At the PET-OMAD-S (machine-learned potential) level, InSc2 [P6_3/mmc, #194] (-3.6% biaxial strain in the (10-10) plane) shows a strain energy Es of 23.32 meV atom⁻¹ and a direction-averaged in-plane stress σip (positive for tension) of -4.998 GPa. At the DFT (PBE) level, a freestanding sheet of HfS2 (+1.5% uniaxial strain in its plane, at right angles to a shortest lattice vector) shows a strain energy Es of 2.084 meV atom⁻¹ and a uniaxial stress (tension positive) of 1.157 N/m.